Computed values

HfMoSi4 (space group P4/mmm, No. 123), (110) slab, slab thickness = 4.5 Å by MACE-MPA-0 (machine-learned potential) -> surface energy γ 1.61 J/m²
dilithium cyanamide (Li2CN2) (space group I4/mmm, No. 139), (100) slab, slab thickness = 3.7 Å by PET-OMAD-S (machine-learned potential) -> surface energy γ 0.37 J/m²
chromium diphosphide (CrP2) (space group C2/m, No. 12), (100) slab, slab thickness = 10.6 Å by DFT (PBEsol) -> surface energy γ 1.73 J/m²
TaPd2 (space group Immm, No. 71), (100) slab, slab thickness = 4.3 Å by rev-vdW-DF2 (remark: doubtful: it includes the strain energy of another functional's geometry) -> surface energy γ 2.53 J/m²
scandium monotelluride (ScTe) (space group P6_3/mmc, No. 194), (11-20) slab, slab thickness = 8.1 Å by SevenNet-l3i5 (machine-learned potential) -> surface energy γ 0.47 J/m²
MgZn2N2 (space group P-3m1), (11-20) surface, 9.9 Å film by DFT-LDA (remark: doubtful: it includes the strain energy of another functional's geometry) -> surface energy γ 1.81 J/m²
TaNb2Mo3 (space group P4/mmm, No. 123), (110) slab, slab thickness = 9.0 Å by DFT-LDA (remark: doubtful: it includes the strain energy of another functional's geometry) -> surface energy γ 3.01 J/m²
anatase HfO2 (space group I41/amd), (110) surface, 4.2 Å film by PET-MAD-S 1.6 (machine-learned potential) -> surface energy γ 2.12 J/m²
ordered Rb0.5Li0.5Cl (space group P4/nmm, No. 129), (100) slab, slab thickness = 7.1 Å by HSE06 hybrid DFT -> surface energy γ 0.19 J/m²
strontium hydride fluoride (SrHF) (space group P4/nmm, No. 129), (100) slab, slab thickness = 14.3 Å by LAK (remark: doubtful: it includes the strain energy of another functional's geometry) -> surface energy γ 0.63 J/m²
Ta2NbMo8 (space group C2/m, No. 12), (001) slab, slab thickness = 6.8 Å by HSE06 hybrid DFT (remark: doubtful: it includes the strain energy of another functional's geometry) -> surface energy γ 3.56 J/m²
VMo (space group Pm-3m, No. 221), (110) slab, slab thickness = 12.9 Å by r²SCAN+rVV10 (remark: doubtful: it includes the strain energy of another functional's geometry) -> surface energy γ 3.18 J/m²
In4GaN5 (space group Imm2), (100) surface, 6.9 Å film by DFT-LDA (remark: doubtful: it includes the strain energy of another functional's geometry) -> surface energy γ 1.73 J/m²
BaMoSbO6 (space group P312, No. 149), (11-20) slab, slab thickness = 10.8 Å by r2SCAN meta-GGA -> surface energy γ 0.56 J/m²
YIrGa (space group Pnma, No. 62), (001) slab, slab thickness = 15.4 Å by HSE03 (remark: doubtful: it includes the strain energy of another functional's geometry) -> surface energy γ 1.55 J/m²
ordered ZnSn0.5Si0.5As2 (space group I-42m, No. 121), (100) slab, slab thickness = 8.5 Å by HISS (remark: doubtful: it includes the strain energy of another functional's geometry) -> surface energy γ 0.93 J/m²
Ca2CoTeO6 (space group P2_1/c, No. 14), (010) slab, slab thickness = 11.2 Å by r²SCAN+rVV10 -> surface energy γ 1.40 J/m²
Fe6CoPt2Ni (space group P4mm, No. 99), (110) slab, slab thickness = 5.8 Å by HSEsol (remark: doubtful: it includes the strain energy of another functional's geometry) -> surface energy γ 2.40 J/m²
WTiO4 (space group P2_12_12, No. 18), (100) slab, slab thickness = 4.6 Å by r2SCAN meta-GGA -> surface energy γ 1.30 J/m²
Ta4CoSi (space group I422), (100) surface, 9.2 Å film by MACE-MPA-0 (machine-learned potential) -> surface energy γ 2.80 J/m²
bismuth oxyselenide (Bi2O2Se) (space group C2/c, No. 15), (100) slab, slab thickness = 4.1 Å by vdW-DF2 (remark: doubtful: it includes the strain energy of another functional's geometry) -> surface energy γ 0.32 J/m²
Nb2IrPdSi2 (space group Pmc2_1, No. 26), (010) slab, slab thickness = 22.0 Å by DFT (PBEsol) -> surface energy γ 2.96 J/m²
ordered RbCl0.8I0.2 (space group C2/m, No. 12), (100) slab, slab thickness = 13.6 Å by DFT-LDA (remark: doubtful: it includes the strain energy of another functional's geometry) -> surface energy γ 0.37 J/m²
YNi4Ga2Al (space group R-3m, No. 166), (10-10) slab, slab thickness = 4.6 Å by r2SCAN meta-GGA -> surface energy γ 1.59 J/m²